Calculated properties

formula, system, theory, remark, average rate of phonon scattering by defects at 3 THz from bond-stiffness changes alone [ns⁻¹], average rate of phonon scattering by defects at 4 THz from bond-stiffness changes alone [ns⁻¹], average rate of phonon scattering by defects at 6 THz from bond-stiffness changes alone [ns⁻¹], average rate of phonon scattering by defects at 8 THz from bond-stiffness changes alone [ns⁻¹], average rate of phonon scattering by defects at 12 THz from bond-stiffness changes alone [ns⁻¹], average rate of phonon scattering by defects at 16 THz from bond-stiffness changes alone [ns⁻¹]
zinc-blende BN, "phosphorus interstitial (P_i), charge +1, no free-carrier scattering, 1e20 defects/cm³", HSE06 (partly with r²SCAN force constants) + T-matrix and Boltzmann transport, the same calculation in r2SCAN missed its lab check on dopants that give free carriers; the defect's scattering is probably a little low, 4.7, 25, 390, 150, 110, 170